First-principles data

formula & space group & system & theory & volume [Å³ per atom] \\
\hline
InPtU & P6̄2m & (101̄0) in-plane biaxial strain of +1.5% & SevenNet-l3i5 (machine-learned potential) & 22.2 \\
CaLi2Ga & Fm-3m & - & DFT-HSE06 & 20.1 \\